| Formula | Space group | Case | Functional | Electronic DOS in a window of about ±0.4 eV centered on the Fermi energy [states/eV per atom] |
|---|---|---|---|---|
| tetragonal La2CuZn4Al3 | P-4m2 | neutral Cu_Al center (5-fold site), 30 atoms/cell | r²SCAN | 0.493 |